Calculated properties

Task: estimate the OFR2 result for Ni2ScZr (space group P4/mmm).
Answer: atomic volume 15.9 A^3/atom

Task: estimate the SevenNet-0+D3(BJ) (machine-learned potential) result for GeMg2S4 (space group Fd-3m).
Answer: atomic volume 19.3 A^3/atom

Task: estimate the r2SCAN meta-GGA result for AcBLi2SSe3 (space group Cm).
Answer: atomic volume 21.2 A^3/atom

Q: What does r2SCAN+SOC give for AlBa2Zn2 (space group C2/m)?
A: The atomic volume is 30.3 A^3/atom.

Task: estimate the r2SCAN meta-GGA result for L12 InNi3 (+1.2% [001] uniaxial strain).
Answer: atomic volume 12.7 A^3/atom

Q: What does r2SCAN meta-GGA give for ordered Mg0.2Hg0.8S0.2Te0.8 (space group Imm2) (-2% [001] uniaxial strain)?
A: The atomic volume is 32.7 A^3/atom.

Task: estimate the PET-OMat-S (machine-learned potential) result for La3NZn (space group P4/mmm).
Answer: atomic volume 24.5 A^3/atom

Task: estimate the DFT-LDA result for ordered InSe2.5S0.5 (space group P1) (+2% [001] uniaxial strain).
Answer: atomic volume 26.0 A^3/atom